Calculated properties

With DFT (r2SCAN), we obtain for YInS3 in R-3 an yttrium electric field gradient (Vzz) of 1.20 ×10²¹ V/m², an EFG asymmetry (Y) of 0.00, an indium electric field gradient (Vzz) of 2.05 ×10²¹ V/m², an EFG asymmetry (In) of 0.00, an absolute value of eQV_zz/h at the indium nucleus of 38.2 MHz and a highest-frequency In NQR line of 6.37 MHz.
Calculations on Pt6Rh5Mo in Immm with DFT (r2SCAN) yield an interband ε2 at 0.5 eV of 237, an interband ε2 at 0.75 eV of 124, an interband ε2 at 1 eV of 89, an interband ε2 at 1.25 eV of 68, an interband ε2 at 1.5 eV of 52 and an interband ε2 at 2 eV of 33.
Calculations on RhTiLa in P4/nmm with DFT (r2SCAN) yield a spectral position of the reflectivity minimum of 630 nm and a minimum reflectance of the dip of 47 %.
Calculations on ZnCuPt2Sc4 in R-3m with DFT (r2SCAN) yield a Drude plasma frequency of 4.61 eV, a root-mean-square Fermi velocity of 5.02 ×10⁵ m/s, a figure of merit ρ0λ of 12.2 ×10⁻¹⁶ Ω m², a lowest plasma frequency ωp of 4.57 eV, a maximum plasma frequency of 4.63 eV and a ρλ along the most favorable axis of 12.1 ×10⁻¹⁶ Ω m².
Calculations on Nb2Ni2GeSi in Pmc21 with DFT (r2SCAN) yield a formation energy from the elements of -0.64 eV per atom.
Calculations on ScTiNiSi2 in C2/m with DFT (r2SCAN) yield an unscreened free-electron (Drude) plasma energy of 2.93 eV, an unscreened plasma energy (minimum over polarisation directions) of 2.60 eV, a lowest plasmon excitation energy of 17.66 eV, a percentage of solar radiation absorbed by an opaque slab of 48 %, a T_vis of a 10 nm film of 25 % and a hyperbolic window width of 0.00 eV.
Calculations on GaNiY4 in P2_1/m with DFT (r2SCAN) yield a total magnetic moment per atom of 0.00 μ_B/atom.
Calculations on BiIr2Hf2Sb in Pm with DFT (r2SCAN) yield an average electron effective mass of 0.12 m_0.
With DFT (r2SCAN), we obtain for Ag2Au4Al in Cmmm a Re(ε) at 633 nm of -21 and an imaginary part of the dielectric function at 633 nm of 13.
With r²SCAN shifted to the HSE06 gap, we obtain for NpTm2N4 in Pbam a refractive index extrapolated to infinite wavelength of 2.70, an electronic contribution to the dielectric constant of 7.30, a n(589 nm) of 2.86, a long-wavelength Δn of 0.068, a refractive-index anisotropy at 589 nm of 0.061 and a photon energy at which the direct absorption coefficient reaches 1 μm⁻¹ of 2.86 eV.
With DFT (r2SCAN), we obtain for Zr2ScP in Cmcm a CIELAB lightness L* of 77, an a* of 2, a color parameter b* of 4 and a metric chroma C*ab of 5.
Calculations on Au5Ag2La4 in P2/m with DFT (r2SCAN) yield an interband ε2 at 3 eV of 6.2 and an interband ε2 at 5 eV of 6.8.